When EtI adsorbed on dried amorphous SiO2, with strained, exposed Si and 1.4 free OH per nm² (coverage 0.69 per nm², intact) is calculated with rev-vdW-DF2//r²SCAN+rVV10 (remark: the same calculation in r2SCAN+rVV10 missed its lab check; one small patch, and a learned potential made the glass; the surface is metastable, as it has a lower form), the adsorption energy, defined as E(adsorbate/surface) − E(surface) − E(free adsorbate) is -0.58 eV.